First-principles data

| Formula | Space group | Case | Functional | Energy liberated on incorporation of H2O [eV per molecule] | Gravimetric H2O uptake in the first step [%] | Energy liberated on incorporation of O2 [eV per molecule] | Gravimetric O2 uptake in the first step [%] |
|---|---|---|---|---|---|---|---|
| ZnAg2SiS4 | Pc | species: H2O O2 | r2SCAN | 1.32 | 6.2 | 6.60 | 5.5 |